| Compound | Space group | Case | Method | Lattice constant a [Å] | Lattice constant c [Å] | Mean distance from the doped site to its 4 nearest neighbours [Å] | Change in volume per atom [%] |
|---|---|---|---|---|---|---|---|
| BeGeAs₂ | R3m | Sb_Ge defect, site fraction 1/7 | GGA-PBE | 3.894 | 19.05 | 2.672 | 2.141 |